Calculations on P substituting for Te in wurtzite magnesium telluride (sublattice concentration 1/18) with PBE (remark: doubtful: it includes the strain energy of another functional's geometry) yield a substitution energy of 2.13 eV.
Calculations on Al substituting for Si (6-fold site) in trigonal NbReSi (#157) (sublattice concentration 1/9) with PET-MAD-S 1.6 (machine-learned potential) yield a substitution energy of 0.68 eV.
Calculations on V substituting for Hf in HfZrTiN3 (P3m1) (1 in 4) with PBEsol (remark: doubtful) yield a substitution energy of 1.73 eV.
With LDA, we obtain for Cl substituting for Se (site 5 of 5) in trigonal ordered NbS0.75Se1.25 (#156) (sublattice concentration 1/15) (remark: doubtful: it includes the strain energy of another functional's geometry) a substitution energy of -1.11 eV.
With PBE+D3(BJ), we obtain for Sb substituting for Te (site 3 of 4) in MoTe2 (P21/m) (1 in 16) a substitution energy of 0.63 eV.
Calculations on As substituting for Te in orthorhombic CdTe (cadmium telluride) (#44) ((110)-oriented, in-plane biaxial strain of +1%, 1 of 16 sites doped) with PBE yield a substitution energy of 1.34 eV.
Calculations on Co substituting for Ni in ThNi2B2C (I4/mmm) (1 in 10) with r2SCAN+rVV10 yield a substitution energy of 0.27 eV.
Calculations on P substituting for C in V2AlC MAX phase (P63/mmc) (1 in 8) with PBE+rVV10L (remark: doubtful: it includes the strain energy of another functional's geometry) yield a substitution energy of 1.94 eV.
With r2SCAN, we obtain for P substituting for Si (site 2 of 6) in SnGeSi3 (R3m) (1 in 18) a substitution energy of 0.54 eV.
With MACE-MPA-0+D3(BJ) (machine-learned potential), we obtain for Bi substituting for Mo (site 2 of 3) in orthorhombic ordered W0.25Mo0.75S2 (#25) (sublattice concentration 1/6) a substitution energy of 6.22 eV.
With PBE, we obtain for substitutional Ta in hcp hafnium (#194) (sublattice concentration 1/36) (remark: doubtful: it includes the strain energy of another functional's geometry) a substitution energy of 0.36 eV.
With PBE, we obtain for B substituting for C in trigonal Hf2ZrCN2 (#156) (sublattice concentration 1/4) (remark: doubtful: it includes the strain energy of another functional's geometry) a substitution energy of 0.84 eV.
Calculations on Zr substituting for Ti in 1T-TiSe2 (P-3m1) (1 in 9) with SevenNet-l3i5 (machine-learned potential) (remark: doubtful: it includes the strain energy of another functional's geometry) yield a substitution energy of -0.40 eV.
With PBE, we obtain for N substituting for C in monoclinic TaNbC (#12) ((11-20)-oriented, in-plane biaxial strain of +1.5%, 1 of 8 sites doped) (remark: doubtful) a substitution energy of -0.83 eV.
With LDA, we obtain for Te substituting for As (site 6 of 7) in triclinic Ga4Al3As7 (#1) (sublattice concentration 1/14) (remark: doubtful) a substitution energy of 1.01 eV.
Calculations on Ga substituting for Sc in rhombohedral YScIn2N4 (#166) (sublattice concentration 1/4) with r2SCAN yield a substitution energy of 4.64 eV.